Task: estimate the SevenNet-0+D3(BJ) (machine-learned potential) result for LiBr (F-43m).
Answer: ΔEf -1.74 eV per atom
When LiBr (Fm-3m) is measured, the formation enthalpy is -1.81 eV/atom (single crystal, 298 K).

Task: estimate the HSE06 result for a sheet of BiSnSbTe₄ (remark: doubtful: the step to a band edge, which was taken from another method's bands, may not hold here).
Answer: computed band gap Eg 0.81 eV

Q: What does PET-OMat-S (machine-learned potential) give for Li₂Ba (#191)?
A: The ΔEf is 0.06 eV per atom.

Q: What does LDA give for TaWCo6 (P4/mmm) (-0.8% biaxial strain in the (001) plane)?
A: The density of states N(E) averaged over approximately EF ± 0.2 eV is 0.959 states/eV per atom.

Q: What does rev-vdW-DF2 give for ordered Sn₀.₆₂₅Ge₀.₃₇₅O (#8) (at 1 GPa)?
A: The computed smallest valence-to-conduction band gap at the same k-point is 1.556 eV.

Q: What does PBE give for LiAgClBr (P4/mmm)?
A: The harmonic mean of the directional hole effective masses is 0.569 m_e, the G_VRH is 11.01 GPa, the polycrystalline Young's modulus (Hill) is 29.90 GPa, the C11 is 48.60 GPa and the C12 is 25.39 GPa.

Task: estimate the PBEsol result for RuCo3 (R-3m) (-2% biaxial strain in the (0001) plane).
Answer: out-of-plane strain ε⊥ for the (0001) orientation 1.119 %

Task: estimate the PBEsol result for Hf4ZrO10 (C2/m) (at 2.5 GPa).
Answer: lattice parameter along the a axis 11.76 Å, b lattice parameter 3.546 Å, cell parameter along the c axis 8.685 Å, mass per unit volume 10.17 g/cm^3, average nearest-neighbor distance 2.163 Å and min. Hf–1NN distance 2.158 Å